Calculations on CH3CH2O adsorbed on (110)-oriented molybdenum after prior adsorption of 2.3 C₅H₅ groups per nm² (surface cell area 1.75 nm²) with r2SCAN+rVV10//rev-vdW-DF2 (remark: the same calculation in rev-vdW-DF2 missed its lab check on clean surfaces; the clean surface's cell may differ in width) yield a shift in adsorption energy vs. the clean surface (positive if weaker) of 0.21 eV. Calculations on HCOOH on the (10-15) face of ruthenium precovered by N,N′-dimethylacetamidinate at 2.4 per nm² (1.69 nm² cell, Me-amd: N,N'-dimethylacetamidinate) with r2SCAN+rVV10//rev-vdW-DF2 (remark: the same calculation in rev-vdW-DF2 missed its lab check on clean surfaces; an adsorbed state may be short-lived; the clean surface's cell may differ in width) yield a shift in adsorption energy vs. the clean surface (positive if weaker) of 0.68 eV.